{"compound": "As_Ni in FM Ni(111) (site depth 4.0 Å)", "method": "BEEF-vdW on rescaled rev-vdW-DF2 geometries", "remark": "the same calculation in rev-vdW-DF2 missed its lab check on pure metals", "E_sub (As from AsH3(g) − 3/2 H2(g), Ni to FM bulk Ni) [eV]": -1.12}